{"formula": "gas-phase ligand-exchange reaction TaCl5 + GeH4 → TaHCl4 + GeH3Cl", "xc": "transition-state theory with Eckart tunneling on r²SCAN-D4//ωB97X-D3(BJ)", "remark": "not checked against measurements", "log10 of the rate constant in cm³ molecule⁻¹ s⁻¹ (100 °C, high-pressure limit)": -26.2, "log10 of the rate constant in cm³ molecule⁻¹ s⁻¹ (200 °C, high-pressure limit)": -23.4, "log10 of the rate constant in cm³ molecule⁻¹ s⁻¹ (300 °C, high-pressure limit)": -21.5, "log10 of the rate constant in cm³ molecule⁻¹ s⁻¹ (400 °C, high-pressure limit)": -20.2}
{"formula": "the gas-phase ligand exchange WOF4 + GeH4 → WH(O)F3 + GeH3F", "xc": "transition-state theory with Eckart tunneling on PW6B95-D3(BJ)//ωB97X-D3(BJ)", "remark": "not checked against measurements", "log10 of the rate constant in cm³ molecule⁻¹ s⁻¹ (100 °C, high-pressure limit)": -27.9, "log10 of the rate constant in cm³ molecule⁻¹ s⁻¹ (200 °C, high-pressure limit)": -24.8, "log10 of the rate constant in cm³ molecule⁻¹ s⁻¹ (300 °C, high-pressure limit)": -22.7, "log10 of the rate constant in cm³ molecule⁻¹ s⁻¹ (400 °C, high-pressure limit)": -21.2}
{"formula": "gas-phase ligand-exchange reaction WHF5 + SiH4 → WH2F4 + SiH3F", "xc": "transition-state theory with Eckart tunneling on PBE0-D3(BJ)//ωB97X-D3(BJ)", "remark": "not checked against measurements", "log10 of the rate constant in cm³ molecule⁻¹ s⁻¹ (100 °C, high-pressure limit)": -17.5, "log10 of the rate constant in cm³ molecule⁻¹ s⁻¹ (200 °C, high-pressure limit)": -16.7, "log10 of the rate constant in cm³ molecule⁻¹ s⁻¹ (300 °C, high-pressure limit)": -16.2, "log10 of the rate constant in cm³ molecule⁻¹ s⁻¹ (400 °C, high-pressure limit)": -15.7}
{"formula": "gas-phase ligand exchange TiHCpCl2 + SiH4 → TiH2CpCl + SiH3Cl", "xc": "transition-state theory with Eckart tunneling on ωB97M-V//ωB97X-D3(BJ)", "remark": "not checked against measurements", "log10 of the rate constant in cm³ molecule⁻¹ s⁻¹ (100 °C, high-pressure limit)": -27.0, "log10 of the rate constant in cm³ molecule⁻¹ s⁻¹ (200 °C, high-pressure limit)": -24.2, "log10 of the rate constant in cm³ molecule⁻¹ s⁻¹ (300 °C, high-pressure limit)": -22.3, "log10 of the rate constant in cm³ molecule⁻¹ s⁻¹ (400 °C, high-pressure limit)": -21.0}
{"formula": "Sn(CH3)2(OH)2 + H2O → Sn(CH3)(OH)3 + CH4 (gas-phase protonolysis)", "xc": "transition-state theory with Eckart tunneling on CCSD(T)//ωB97X-D3(BJ)", "remark": "the same calculation in ωB97M-V missed its lab check on rates; its basis overbinds saddles with such heavy atoms, so the barrier is probably too low", "log10 of the rate constant in cm³ molecule⁻¹ s⁻¹ (100 °C, high-pressure limit)": -32.1, "log10 of the rate constant in cm³ molecule⁻¹ s⁻¹ (200 °C, high-pressure limit)": -28.4, "log10 of the rate constant in cm³ molecule⁻¹ s⁻¹ (300 °C, high-pressure limit)": -25.9, "log10 of the rate constant in cm³ molecule⁻¹ s⁻¹ (400 °C, high-pressure limit)": -24.1}
{"formula": "abstraction reaction HfI4 + SiCl3 → HfI3 + SiCl3I in the gas phase", "xc": "transition-state theory with Eckart tunneling on PBE0-D3(BJ)//ωB97X-D3(BJ)", "remark": "not checked against measurements; part of the path wasn't followed, so the barrier may be higher; strong spin-orbit coupling is left out", "log10 of the rate constant in cm³ molecule⁻¹ s⁻¹ (100 °C, high-pressure limit)": -16.5, "log10 of the rate constant in cm³ molecule⁻¹ s⁻¹ (200 °C, high-pressure limit)": -15.6, "log10 of the rate constant in cm³ molecule⁻¹ s⁻¹ (300 °C, high-pressure limit)": -15.4, "log10 of the rate constant in cm³ molecule⁻¹ s⁻¹ (400 °C, high-pressure limit)": -15.2}
{"formula": "gas-phase reaction Ru(C2H5)Cp(CO)2 + Si(OH)(OSiH3)3 → Ru(C2H5)(OH)(CO)2 + Si(OSiH3)3(cyclo[CHCHCHCHCH])", "case": "second reactant: a molecular model of a lone silanol; surface modeled: silica", "xc": "transition-state theory with Eckart tunneling on r²SCAN-D4//ωB97X-D3(BJ)", "remark": "not checked against measurements; another of the model's groups binds in the highest saddle, which may lie too low", "log10 of the rate constant in cm³ molecule⁻¹ s⁻¹ (100 °C, high-pressure limit)": -44.5, "log10 of the rate constant in cm³ molecule⁻¹ s⁻¹ (200 °C, high-pressure limit)": -37.4, "log10 of the rate constant in cm³ molecule⁻¹ s⁻¹ (300 °C, high-pressure limit)": -33.9, "log10 of the rate constant in cm³ molecule⁻¹ s⁻¹ (400 °C, high-pressure limit)": -31.5}
{"formula": "vapor-phase GeH2 insertion into a bond of SiH(CH3)3 producing CH3Si(CH3)2GeH3", "xc": "transition-state theory with Eckart tunneling on PW6B95-D3(BJ)//ωB97X-D3(BJ)", "remark": "the same calculation in ωB97M-V missed its lab check on rates; a lower saddle may exist; overstated, as the saddle lies below the reactants; may be far slower at low pressure", "log10 of the rate constant in cm³ molecule⁻¹ s⁻¹ (100 °C, high-pressure limit)": -9.6, "log10 of the rate constant in cm³ molecule⁻¹ s⁻¹ (200 °C, high-pressure limit)": -10.0, "log10 of the rate constant in cm³ molecule⁻¹ s⁻¹ (300 °C, high-pressure limit)": -10.5, "log10 of the rate constant in cm³ molecule⁻¹ s⁻¹ (400 °C, high-pressure limit)": -10.8}
{"formula": "gas-phase oxidative addition of CH3CH2I at Rh(hfac)(CO)2 to form Rh(C2H5)(hfac)I(CO)2", "case": "hfac: hexafluoroacetylacetonate", "xc": "transition-state theory with Eckart tunneling on PW6B95-D3(BJ)//ωB97X-D3(BJ)", "remark": "the same calculation in ωB97M-V missed its lab check on rates; may be far slower at low pressure; backside and radical paths weren't searched", "log10 of the rate constant in cm³ molecule⁻¹ s⁻¹ (100 °C, high-pressure limit)": -33.2, "log10 of the rate constant in cm³ molecule⁻¹ s⁻¹ (200 °C, high-pressure limit)": -29.4, "log10 of the rate constant in cm³ molecule⁻¹ s⁻¹ (300 °C, high-pressure limit)": -26.9, "log10 of the rate constant in cm³ molecule⁻¹ s⁻¹ (400 °C, high-pressure limit)": -25.1}
{"formula": "GeH3I + HI → GeH2I2 + H2 (gas-phase protonolysis)", "xc": "transition-state theory with Eckart tunneling on CCSD(T)//ωB97X-D3(BJ)", "remark": "the same calculation in ωB97M-V missed its lab check on rates; its basis overbinds saddles with such heavy atoms, so the barrier is probably too low", "log10 of the rate constant in cm³ molecule⁻¹ s⁻¹ (100 °C, high-pressure limit)": -35.1, "log10 of the rate constant in cm³ molecule⁻¹ s⁻¹ (200 °C, high-pressure limit)": -30.3, "log10 of the rate constant in cm³ molecule⁻¹ s⁻¹ (300 °C, high-pressure limit)": -27.2, "log10 of the rate constant in cm³ molecule⁻¹ s⁻¹ (400 °C, high-pressure limit)": -25.0}
{"formula": "vapor-phase conversion of RhCl(PF3) into RhH(CH3O)Cl(PF3) via CH3OH oxidative addition", "xc": "transition-state theory with Eckart tunneling on PW6B95-D3(BJ)//ωB97X-D3(BJ)", "remark": "the same calculation in ωB97M-V missed its lab check on rates; needs a change of spin, so may be far slower; another path, which needs no crossing of spins, may set the rate; may be far slower at low pressure", "log10 of the rate constant in cm³ molecule⁻¹ s⁻¹ (100 °C, singlet path, high-pressure limit)": -17.8, "log10 of the rate constant in cm³ molecule⁻¹ s⁻¹ (200 °C, singlet path, high-pressure limit)": -17.2, "log10 of the rate constant in cm³ molecule⁻¹ s⁻¹ (300 °C, singlet path, high-pressure limit)": -16.8, "log10 of the rate constant in cm³ molecule⁻¹ s⁻¹ (400 °C, singlet path, high-pressure limit)": -16.4}
{"formula": "the gas-phase oxidative addition CuI + CH4 → CuH(CH3)I", "xc": "transition-state theory with Eckart tunneling on PBE0-D3(BJ)//ωB97X-D3(BJ)", "remark": "the same calculation in ωB97M-V missed its lab check on rates; needs a change of spin, so may be far slower; may be far slower at low pressure; a path in another spin may be far faster", "log10 of the rate constant in cm³ molecule⁻¹ s⁻¹ (100 °C, triplet path, high-pressure limit)": -56.1, "log10 of the rate constant in cm³ molecule⁻¹ s⁻¹ (200 °C, triplet path, high-pressure limit)": -46.5, "log10 of the rate constant in cm³ molecule⁻¹ s⁻¹ (300 °C, triplet path, high-pressure limit)": -40.1, "log10 of the rate constant in cm³ molecule⁻¹ s⁻¹ (400 °C, triplet path, high-pressure limit)": -35.6}
{"formula": "RuOF4 + H2O2 → RuO(OOH)F3 + HF (gas-phase protonolysis)", "xc": "transition-state theory with Eckart tunneling on r²SCAN-D4//ωB97X-D3(BJ)", "remark": "the same calculation in ωB97M-V missed its lab check on rates", "log10 of the rate constant in cm³ molecule⁻¹ s⁻¹ (100 °C, high-pressure limit)": -11.5, "log10 of the rate constant in cm³ molecule⁻¹ s⁻¹ (200 °C, high-pressure limit)": -12.0, "log10 of the rate constant in cm³ molecule⁻¹ s⁻¹ (300 °C, high-pressure limit)": -12.4, "log10 of the rate constant in cm³ molecule⁻¹ s⁻¹ (400 °C, high-pressure limit)": -12.6}
{"formula": "gas-phase protolysis YCp3 + N2H4 → Y(NH2NH)Cp2 + CpH", "xc": "transition-state theory with Eckart tunneling on PW6B95-D3(BJ)//ωB97X-D3(BJ)", "remark": "the same calculation in ωB97M-V missed its lab check on rates", "log10 of the rate constant in cm³ molecule⁻¹ s⁻¹ (100 °C, high-pressure limit)": -22.2, "log10 of the rate constant in cm³ molecule⁻¹ s⁻¹ (200 °C, high-pressure limit)": -20.5, "log10 of the rate constant in cm³ molecule⁻¹ s⁻¹ (300 °C, high-pressure limit)": -19.3, "log10 of the rate constant in cm³ molecule⁻¹ s⁻¹ (400 °C, high-pressure limit)": -18.4}
{"formula": "gas-phase ligand-exchange reaction TaI5 + BCl3 → TaClI4 + BCl2I", "xc": "transition-state theory with Eckart tunneling on PW6B95-D3(BJ)//ωB97X-D3(BJ)", "remark": "not checked against measurements", "log10 of the rate constant in cm³ molecule⁻¹ s⁻¹ (100 °C, high-pressure limit)": -16.5, "log10 of the rate constant in cm³ molecule⁻¹ s⁻¹ (200 °C, high-pressure limit)": -16.2, "log10 of the rate constant in cm³ molecule⁻¹ s⁻¹ (300 °C, high-pressure limit)": -16.0, "log10 of the rate constant in cm³ molecule⁻¹ s⁻¹ (400 °C, high-pressure limit)": -15.8}
{"formula": "SnH(CH3)3 + H2 → SnH2(CH3)2 + CH4 (gas-phase protonolysis)", "xc": "transition-state theory with Eckart tunneling on PBE0-D3(BJ)//ωB97X-D3(BJ)", "remark": "the same calculation in ωB97M-V missed its lab check on rates", "log10 of the rate constant in cm³ molecule⁻¹ s⁻¹ (100 °C, high-pressure limit)": -45.8, "log10 of the rate constant in cm³ molecule⁻¹ s⁻¹ (200 °C, high-pressure limit)": -39.4, "log10 of the rate constant in cm³ molecule⁻¹ s⁻¹ (300 °C, high-pressure limit)": -34.8, "log10 of the rate constant in cm³ molecule⁻¹ s⁻¹ (400 °C, high-pressure limit)": -31.4}
{"formula": "BCl2F + HF → BClF2 + HCl (gas-phase protonolysis)", "xc": "transition-state theory with Eckart tunneling on ωB97M-V//ωB97X-D3(BJ)", "remark": "this method missed its lab check on rates", "log10 of the rate constant in cm³ molecule⁻¹ s⁻¹ (100 °C, high-pressure limit)": -20.2, "log10 of the rate constant in cm³ molecule⁻¹ s⁻¹ (200 °C, high-pressure limit)": -18.7, "log10 of the rate constant in cm³ molecule⁻¹ s⁻¹ (300 °C, high-pressure limit)": -17.6, "log10 of the rate constant in cm³ molecule⁻¹ s⁻¹ (400 °C, high-pressure limit)": -16.9}
{"formula": "vapor-phase conversion of Pt(PF3)3 into PtH(CH3)(PF3)3 via CH4 oxidative addition", "xc": "transition-state theory with Eckart tunneling on PW6B95-D3(BJ)//ωB97X-D3(BJ)", "remark": "the same calculation in ωB97M-V missed its lab check on rates; may be far slower at low pressure", "log10 of the rate constant in cm³ molecule⁻¹ s⁻¹ (100 °C, high-pressure limit)": -33.1, "log10 of the rate constant in cm³ molecule⁻¹ s⁻¹ (200 °C, high-pressure limit)": -28.8, "log10 of the rate constant in cm³ molecule⁻¹ s⁻¹ (300 °C, high-pressure limit)": -26.0, "log10 of the rate constant in cm³ molecule⁻¹ s⁻¹ (400 °C, high-pressure limit)": -24.0}
{"formula": "the gas-phase oxidative addition Rh(C2H4)2(acac) + SiH2Cl2 → RhH(SiHCl2)(C2H4)2(acac)", "case": "acac: acetylacetonate", "xc": "transition-state theory with Eckart tunneling on r²SCAN-D4//ωB97X-D3(BJ)", "remark": "the same calculation in ωB97M-V missed its lab check on rates; may be far slower at low pressure", "log10 of the rate constant in cm³ molecule⁻¹ s⁻¹ (100 °C, high-pressure limit)": -16.2, "log10 of the rate constant in cm³ molecule⁻¹ s⁻¹ (200 °C, high-pressure limit)": -16.0, "log10 of the rate constant in cm³ molecule⁻¹ s⁻¹ (300 °C, high-pressure limit)": -15.9, "log10 of the rate constant in cm³ molecule⁻¹ s⁻¹ (400 °C, high-pressure limit)": -15.8}
{"formula": "the gas-phase protolysis SiHCl2NH2 + NH3 → SiHCl(NH2)2 + HCl", "xc": "transition-state theory with Eckart tunneling on PW6B95-D3(BJ)//ωB97X-D3(BJ)", "remark": "the same calculation in ωB97M-V missed its lab check on rates", "log10 of the rate constant in cm³ molecule⁻¹ s⁻¹ (100 °C, high-pressure limit)": -17.7, "log10 of the rate constant in cm³ molecule⁻¹ s⁻¹ (200 °C, high-pressure limit)": -17.0, "log10 of the rate constant in cm³ molecule⁻¹ s⁻¹ (300 °C, high-pressure limit)": -16.4, "log10 of the rate constant in cm³ molecule⁻¹ s⁻¹ (400 °C, high-pressure limit)": -16.0}
{"formula": "gas-phase abstraction Ru(chd)(CO)3 + O → Ru(cyclo[CH2CHCHCHCHCH])(CO)3 + OH", "case": "chd: 1,3-cyclohexadiene", "xc": "transition-state theory with Eckart tunneling on ωB97M-V//ωB97X-D3(BJ)", "remark": "not checked against measurements; in ωB97M-V at 300 °C it's limited by collisions, so only an upper bound; a far lower saddle may exist; overstated, as the saddle lies below the reactants; the pair may be trapped as a complex; a second search found a slower path, over a saddle", "log10 of the rate constant in cm³ molecule⁻¹ s⁻¹ (100 °C, high-pressure limit)": -9.2, "log10 of the rate constant in cm³ molecule⁻¹ s⁻¹ (200 °C, high-pressure limit)": -9.2, "log10 of the rate constant in cm³ molecule⁻¹ s⁻¹ (300 °C, high-pressure limit)": -9.2, "log10 of the rate constant in cm³ molecule⁻¹ s⁻¹ (400 °C, high-pressure limit)": -9.1}
{"formula": "gas-phase ligand-exchange reaction ReF6 + BCl3 → ReClF5 + BCl2F", "xc": "transition-state theory with Eckart tunneling on ωB97M-V//ωB97X-D3(BJ)", "remark": "not checked against measurements; strong spin-orbit coupling is left out", "log10 of the rate constant in cm³ molecule⁻¹ s⁻¹ (100 °C, high-pressure limit)": -26.2, "log10 of the rate constant in cm³ molecule⁻¹ s⁻¹ (200 °C, high-pressure limit)": -23.8, "log10 of the rate constant in cm³ molecule⁻¹ s⁻¹ (300 °C, high-pressure limit)": -22.2, "log10 of the rate constant in cm³ molecule⁻¹ s⁻¹ (400 °C, high-pressure limit)": -21.0}
{"formula": "gas-phase oxidative addition of SiH2Cl2 to Cu(acac) to form CuH(SiHCl2)(acac)", "case": "acac: acetylacetonate", "xc": "transition-state theory with Eckart tunneling on ωB97M-V//ωB97X-D3(BJ)", "remark": "this method missed its lab check on rates; a lower saddle may exist; needs a change of spin, so may be far slower; may be far slower at low pressure; a path in another spin may be far faster", "log10 of the rate constant in cm³ molecule⁻¹ s⁻¹ (100 °C, triplet path, high-pressure limit)": -46.5, "log10 of the rate constant in cm³ molecule⁻¹ s⁻¹ (200 °C, triplet path, high-pressure limit)": -39.8, "log10 of the rate constant in cm³ molecule⁻¹ s⁻¹ (300 °C, triplet path, high-pressure limit)": -35.4, "log10 of the rate constant in cm³ molecule⁻¹ s⁻¹ (400 °C, triplet path, high-pressure limit)": -32.3}
{"formula": "gas-phase reaction Si(CH3)2(N(CH3)2)2 + Si(NH2)(OSiH3)3 → Si(CH3)2(NH2)(N(CH3)2) + Si(OSiH3)3(N(CH3)2)", "case": "second reactant: a molecular model of an amino group on oxide; surface modeled: silicon oxynitride", "xc": "transition-state theory with Eckart tunneling on PW6B95-D3(BJ)//ωB97X-D3(BJ)", "remark": "not checked against measurements; part of the path wasn't followed, so the barrier may be higher", "log10 of the rate constant in cm³ molecule⁻¹ s⁻¹ (100 °C, high-pressure limit)": -33.0, "log10 of the rate constant in cm³ molecule⁻¹ s⁻¹ (200 °C, high-pressure limit)": -30.2, "log10 of the rate constant in cm³ molecule⁻¹ s⁻¹ (300 °C, high-pressure limit)": -28.4, "log10 of the rate constant in cm³ molecule⁻¹ s⁻¹ (400 °C, high-pressure limit)": -27.0}